DFT results

hybrid DFT (HSE06) gives Tl6Si5 [R-3c] a Voigt–Reuss–Hill shear modulus of 25.89 GPa, a Young's modulus E in the Hill approximation of 65.82 GPa, an elastic tensor component C11 of 78.77 GPa, an elastic tensor component C12 of 30.28 GPa, an elastic tensor component C13 of 30.67 GPa and an elastic tensor component C33 of 91.63 GPa.
DFT-PBEsol gives SrInClBr2 [P21/m] a Voigt–Reuss–Hill shear modulus of 6.73 GPa, a Young's modulus E in the Hill approximation of 17.33 GPa, a Poisson's ratio (Voigt–Reuss–Hill average) of 0.288, a longitudinal sound speed in the polycrystalline material of 2.352 km/s and a polycrystalline shear wave velocity of 1.284 km/s.
PET-MAD-S 1.6 (machine-learned potential) predicts that InAlBAs3 [Cm] has a Voigt–Reuss–Hill shear modulus of 46.52 GPa, a Young's modulus E in the Hill approximation of 116.0 GPa, a Poisson's ratio (Voigt–Reuss–Hill average) of 0.246, a Vickers hardness HV from an empirical formula of 7.024 GPa, a longitudinal sound speed in the polycrystalline material of 5.268 km/s and a polycrystalline shear wave velocity of 3.057 km/s.
PET-OMat-S (machine-learned potential) predicts that La3Cu [P4/mmm] has a Voigt–Reuss–Hill shear modulus of 17.33 GPa, a Young's modulus E in the Hill approximation of 43.76 GPa, an elastic tensor component C11 of 59.05 GPa, an elastic tensor component C12 of 17.78 GPa, an elastic tensor component C13 of 21.44 GPa and an elastic tensor component C33 of 40.56 GPa.
PET-OMat-S (machine-learned potential) gives LiTiPtTl [F-43m] a Voigt–Reuss–Hill shear modulus of 41.53 GPa, a Young's modulus E in the Hill approximation of 111.5 GPa, an elastic tensor component C11 of 143.6 GPa, an elastic tensor component C12 of 105.0 GPa, an elastic tensor component C44 of 68.94 GPa and a Poisson's ratio (Voigt–Reuss–Hill average) of 0.342.
PET-OMat-S+D3(BJ) (machine-learned potential) predicts that In2Al5P7 [I-4m2] has a Voigt–Reuss–Hill shear modulus of 40.91 GPa, a Young's modulus E in the Hill approximation of 105.1 GPa, an elastic tensor component C11 of 146.0 GPa, an elastic tensor component C12 of 36.41 GPa, an elastic tensor component C13 of 62.66 GPa and an elastic tensor component C33 of 114.9 GPa.
DFT-PBEsol gives ScPd5S [P4/mmm] a Voigt–Reuss–Hill shear modulus of 56.17 GPa, a Young's modulus E in the Hill approximation of 151.5 GPa, an elastic tensor component C11 of 222.7 GPa, an elastic tensor component C12 of 151.2 GPa, an elastic tensor component C13 of 129.0 GPa and an elastic tensor component C33 of 238.4 GPa.
PET-OMAD-S (machine-learned potential) predicts that ZrHf2Ru [P4mm] has a Voigt–Reuss–Hill shear modulus of 55.54 GPa, a Young's modulus E in the Hill approximation of 144.2 GPa, an elastic tensor component C11 of 220.0 GPa, an elastic tensor component C12 of 75.22 GPa, an elastic tensor component C13 of 84.04 GPa and an elastic tensor component C33 of 155.9 GPa.
PET-MAD-S 1.6 (machine-learned potential) predicts that Mg4Al [I4/m] has a Voigt–Reuss–Hill shear modulus of 20.99 GPa, a Young's modulus E in the Hill approximation of 54.17 GPa, a Poisson's ratio (Voigt–Reuss–Hill average) of 0.290, a longitudinal sound speed in the polycrystalline material of 6.026 km/s, a polycrystalline shear wave velocity of 3.276 km/s and a θD from the mean sound velocity of 393.9 K.
PET-OMat-S (machine-learned potential) predicts that NiHgF6 [R-3] has a Voigt–Reuss–Hill shear modulus of 6.79 GPa, a Young's modulus E in the Hill approximation of 18.73 GPa, an elastic tensor component C11 of 32.43 GPa, an elastic tensor component C12 of 15.23 GPa, an elastic tensor component C13 of 25.17 GPa and an elastic tensor component C33 of 54.77 GPa.
DFT (r2SCAN) gives CaB2GeO6 [R-3] a Voigt–Reuss–Hill shear modulus of 75.40 GPa, a Young's modulus E in the Hill approximation of 192.4 GPa, an elastic tensor component C11 of 342.8 GPa, an elastic tensor component C12 of 98.42 GPa and an elastic tensor component C13 of 81.78 GPa.
PET-OMAD-S (machine-learned potential) predicts that TiAg2In [F-43m] has a Voigt–Reuss–Hill shear modulus of 27.53 GPa, a Young's modulus E in the Hill approximation of 76.01 GPa, an elastic tensor component C11 of 115.2 GPa, an elastic tensor component C12 of 101.3 GPa, an elastic tensor component C44 of 62.20 GPa and a Poisson's ratio (Voigt–Reuss–Hill average) of 0.380.